We ran optB88-vdW on rev-vdW-DF2 geometries on an ordered monolayer of the alcohol C18H38O (R-OH → RO* + ½ H2, R = octadecyl) on bare (111)-oriented copper surface (2-molecule cell, 5.21 molecules/nm²) (remark: not checked against measurements) and found that its per-molecule reaction energy ΔE_r (from the uncoated surface and gaseous reactant, ΔE_r < 0 favorable) is -2.23 eV.
We ran BEEF-vdW on rev-vdW-DF2 geometries on an ordered monolayer of the phosphonic acid C6H6F9O3P (R-PO(OH)2 → RPO3H* + ½ H2, R = 1H,1H,2H,2H-perfluorohexyl) on bare (110)-oriented tungsten surface (1-molecule cell, 2.83 molecules/nm²) (remark: not checked against measurements) and found that its per-molecule reaction energy ΔE_r (from the uncoated surface and gaseous reactant, ΔE_r < 0 favorable) is -2.50 eV and its WF of the uncoated surface is 5.07 eV.
We ran optB88-vdW on rev-vdW-DF2 geometries on an ordered monolayer of the thiol C12H26S (R-SH → RS* + H*, R = dodecyl, H* on a surface anion) on clean monoclinic HfO2(001) (1-molecule cell, 3.79 molecules/nm²) (remark: not checked against measurements) and found that its per-molecule reaction energy ΔE_r (from the uncoated surface and gaseous reactant, ΔE_r < 0 favorable) is -2.90 eV.
When an ordered monolayer of the carboxylic acid C5H10O2 (R-COOH → RCOO* + ½ H2, R = butyl) on bare (0001)-oriented ruthenium surface (2-molecule cell, 4.54 molecules/nm²) is calculated with BEEF-vdW on rev-vdW-DF2 geometries (remark: not checked against measurements), the per-molecule reaction energy ΔE_r (from the uncoated surface and gaseous reactant, ΔE_r < 0 favorable) is -1.25 eV and the WF of the uncoated surface is 5.23 eV.
We ran r²SCAN+rVV10 on rev-vdW-DF2 geometries on an ordered monolayer of the phosphonic acid C10H6F17O3P (R-PO(OH)2 → RPO3* + H2, R = 1H,1H,2H,2H-perfluorodecyl) on pristine (100) face of TiN (2-molecule cell, 3.2 molecules/nm²) (remark: not checked against measurements) and found that its per-molecule reaction energy ΔE_r (from the uncoated surface and gaseous reactant, ΔE_r < 0 favorable) is -4.27 eV and its WF of the uncoated surface is 2.79 eV.
We ran optB88-vdW on rev-vdW-DF2 geometries on an ordered monolayer of the phosphonic acid C12H27O3P (R-PO(OH)2 → RPO3H* + H*, R = dodecyl, H* on a surface anion) on bare rutile TiO2(110) (2-molecule cell, 5.23 molecules/nm²) (remark: not checked against measurements; sensitive to the slab's thickness; not every molecule is bonded to the surface; protons moved, so the layer isn't quite the equation's product) and found that its per-molecule reaction energy ΔE_r (from the uncoated surface and gaseous reactant, ΔE_r < 0 favorable) is -3.35 eV.
When an ordered monolayer of the carboxylic acid C13H10O2 (R-COOH → RCOO* + H*, R = biphenyl-4-yl, H* on a surface anion) on bare α-Al2O3(0001) (3.41 molecules per nm², 2 per cell) is calculated with BEEF-vdW on rev-vdW-DF2 geometries (remark: not checked against measurements), the per-molecule reaction energy ΔE_r (from the uncoated surface and gaseous reactant, ΔE_r < 0 favorable) is -2.78 eV.
We ran optB88-vdW on rev-vdW-DF2 geometries on an ordered monolayer of the thiol C6H5F9S (R-SH → RS* + ½ H2, R = 1H,1H,2H,2H-perfluorohexyl) on bare (111)-oriented silver surface (1-molecule cell, 2.78 molecules/nm²) (remark: not checked against measurements; without the metal adatoms that real thiolates bind) and found that its per-molecule reaction energy ΔE_r (from the uncoated surface and gaseous reactant, ΔE_r < 0 favorable) is -1.41 eV.
We ran rev-vdW-DF2 on an ordered monolayer of the carboxylic acid C12H24O2 (R-COOH → RCOO* + ½ H2, R = undecyl) on bare Mo(110) (3.58 molecules per nm², 1 per cell) (remark: not checked against measurements; a carboxylate has bent over, and binds through its carbon too) and found that its per-molecule reaction energy ΔE_r (from the uncoated surface and gaseous reactant, ΔE_r < 0 favorable) is -3.24 eV and its monolayer formation energy per unit area from the uncoated surface and the gas (negative if favourable) is -11.6 eV/nm².
We ran rev-vdW-DF2 on an ordered monolayer of the aminosilane C10H17NSi (O-H* + R-SiMe2(NMe2) → O-SiMe2R* + HNMe2, R = phenyl) on α-quartz SiO2(0001) with 9.7 geminal silanols per nm² (2.44 molecules per nm², 2 per cell) (remark: not checked against measurements) and found that its per-molecule reaction energy ΔE_r (from the uncoated surface and gaseous reactant, ΔE_r < 0 favorable) is -0.74 eV and its monolayer formation energy per unit area from the uncoated surface and the gas (negative if favourable) is -1.8 eV/nm².